Computed values

1. ScIn2N3 (space group P3m1, #156), +2% biaxial (0001) strain at constant perpendicular cell length: MGGAC calculated energy gap 1.05 eV
2. WRh3 (space group P6_3/mmc, #194): HSEsol calculated energy gap 0.00 eV